Within r²SCAN+rVV10, Ce1 H2 N2 in #2 (nonmagnetic calculation) is found to have a theoretical density of 5.49 g cm⁻³ and an atomization energy per atom of 4.65 eV per atom. Cl13 Cs3 Li2 Pb2 in #5 was studied in r²SCAN+rVV10, where its theoretical density equals 3.77 g cm⁻³ and its atomization energy per atom equals 3.08 eV per atom. Cu2 Pt13 Zn5 in #123 was studied in DFT-r2SCAN, where its theoretical density equals 17.23 g cm⁻³, its decomposition energy ΔEd (compound minus competing phases) equals 22 meV atom⁻¹, its atomization energy per atom equals 4.81 eV per atom and its density of states at the Fermi level equals 0.87 per eV per atom. In1 O2 Y1 in #166 was studied in DFT-r2SCAN, where its theoretical density equals 5.90 g cm⁻³, its decomposition energy ΔEd (compound minus competing phases) equals 317 meV atom⁻¹ and its atomization energy per atom equals 5.54 eV per atom. Within r²SCAN+rVV10, cesium calcium phosphate (CsCaPO4) in #146 is found to have a theoretical density of 3.03 g cm⁻³, a decomposition energy ΔEd (compound minus competing phases) of 79 meV atom⁻¹ and an atomization energy per atom of 5.39 eV per atom. SrSmThAl6 in P6mm was studied in DFT-r2SCAN, where its theoretical density equals 4.69 g cm⁻³ and its density of states at the Fermi level equals 0.337 per eV per atom. Co3 Y1 in #166 was studied in DFT-PBE, where its theoretical density equals 7.58 g cm⁻³, its decomposition energy ΔEd (compound minus competing phases) equals -4 meV atom⁻¹, its atomization energy per atom equals 4.98 eV per atom and its density of states at the Fermi level equals 1.33 per eV per atom. Within DFT-PBE, Ba1 Cu1 P1 in #194 is found to have a theoretical density of 5.44 g cm⁻³, a decomposition energy ΔEd (compound minus competing phases) of -71 meV atom⁻¹, an atomization energy per atom of 3.74 eV per atom and a density of states at the Fermi level of 0.14 per eV per atom. Ga8 Ni7 in #221 was studied in DFT-r2SCAN, where its theoretical density equals 8.59 g cm⁻³, its decomposition energy ΔEd (compound minus competing phases) equals 57 meV atom⁻¹, its atomization energy per atom equals 4.04 eV per atom and its density of states at the Fermi level equals 0.41 per eV per atom. Mo6 S8 Sc1 in #148 was studied in DFT-r2SCAN, where its theoretical density equals 5.47 g cm⁻³, its atomization energy per atom equals 5.08 eV per atom and its density of states at the Fermi level equals 0.323 per eV per atom. NiAs-type platinum monobismuthide was studied in r²SCAN+rVV10, where its theoretical density equals 14.79 g cm⁻³, its decomposition energy ΔEd (compound minus competing phases) equals -55 meV atom⁻¹, its atomization energy per atom equals 4.60 eV per atom and its density of states at the Fermi level equals 0.44 per eV per atom. Ca1 Ge1 Ni1 in #62 was studied in DFT-r2SCAN, where its theoretical density equals 4.79 g cm⁻³, its atomization energy per atom equals 4.11 eV per atom and its density of states at the Fermi level equals 0.46 per eV per atom. Ba4Y3Pb4 in P-42m was studied in DFT-PBE, where its theoretical density equals 6.03 g cm⁻³, its decomposition energy ΔEd (compound minus competing phases) equals 130 meV atom⁻¹, its atomization energy per atom equals 3.35 eV per atom and its density of states at the Fermi level equals 0.76 per eV per atom. Ba3 Pd8 in #160 was studied in BEEF-vdW, where its theoretical density equals 8.24 g cm⁻³ and its density of states at the Fermi level equals 0.82 per eV per atom. Within DFT-r2SCAN, Mg4B6O13 in I-43m is found to have a theoretical density of 2.94 g cm⁻³, a decomposition energy ΔEd (compound minus competing phases) of 12 meV atom⁻¹ and an atomization energy per atom of 6.29 eV per atom. Cu4 Si4 Y3 in #71 was studied in DFT-r2SCAN, where its theoretical density equals 5.71 g cm⁻³, its decomposition energy ΔEd (compound minus competing phases) equals 13 meV atom⁻¹, its atomization energy per atom equals 4.92 eV per atom and its density of states at the Fermi level equals 0.20 per eV per atom. Ga5 Ni4 Sn1 in #156 was studied in DFT-r2SCAN, where its theoretical density equals 8.17 g cm⁻³, its decomposition energy ΔEd (compound minus competing phases) equals 20 meV atom⁻¹, its atomization energy per atom equals 3.97 eV per atom and its density of states at the Fermi level equals 0.25 per eV per atom. Cd2 H1 O5 P1 in #9 was studied in r²SCAN+rVV10, where its theoretical density equals 5.16 g cm⁻³, its decomposition energy ΔEd (compound minus competing phases) equals 30 meV atom⁻¹ and its atomization energy per atom equals 4.36 eV per atom. Within DFT-r2SCAN, Gd1 Na1 O4 Sr2 in #65 is found to have a theoretical density of 5.44 g cm⁻³, a decomposition energy ΔEd (compound minus competing phases) of 18 meV atom⁻¹ and an atomization energy per atom of 5.45 eV per atom. When GdAl4 (phase not stated) is measured, the density is 4.568 g/cm³ (X-ray density). Within DFT-r2SCAN, GdAl4 in Imma is found to have a theoretical density of 4.63 g cm⁻³, a decomposition energy ΔEd (compound minus competing phases) of 10 meV atom⁻¹, an atomization energy per atom of 4.03 eV per atom and a density of states at the Fermi level of 0.23 per eV per atom. LiIr3B4 in P63/m was studied in DFT-r2SCAN, where its theoretical density equals 12.64 g cm⁻³, its atomization energy per atom equals 6.26 eV per atom and its density of states at the Fermi level equals 0.284 per eV per atom. cadmium cobaltite spinel was studied in DFT-r2SCAN, where its theoretical density equals 6.73 g cm⁻³, its decomposition energy ΔEd (compound minus competing phases) equals -10 meV atom⁻¹ and its atomization energy per atom equals 4.44 eV per atom. Within DFT (LDA), Ti2Mo5S13 in R3 is found to have a theoretical density of 4.99 g cm⁻³ and a density of states at the Fermi level of 0.18 per eV per atom. Nb2 O13 Se2 Te1 in #5 was studied in HSE06+D3, where its theoretical density equals 4.44 g cm⁻³ and its decomposition energy ΔEd (compound minus competing phases) equals 50 meV atom⁻¹.